Sc₂O₂S(0001) (P6₃/mmc)/MoTe₂(0001) (P6₃/mmc) by r2SCAN+rVV10 with HSE06 band edges => valence band offset of Sc₂O₂S with respect to MoTe₂ -0.524 eV, conduction band offset of Sc₂O₂S with respect to MoTe₂ 1.51 eV
amorphous SiO2/HfO2 with an oxide layer of Ba by r²SCAN (remark: a learned potential made the glass) => threshold-voltage change (ΔV_TH) -1.33 V, thickness gain 3.11 Å, energy per cation relative to the crystalline oxide -1.42 eV
GeSb₂Te₄(0001) (R-3m) on top of Ag₂BaS₂(0001) (P-3m1) by r2SCAN+rVV10 => ideal work of separation (W_sep) 0.538 J m⁻², shortest nearest-neighbour distance across the interface 2.84 Å, interfacial dipole energy -0.385 eV
TaC(100)/ML HfS₂ by r2SCAN+rVV10 with HSE06 band edges (remark: this method failed a lab check: a barrier's change between two contacts, against spectra) => Schottky barrier Φ_n 0.262 eV, Schottky barrier Φ_p 1.79 eV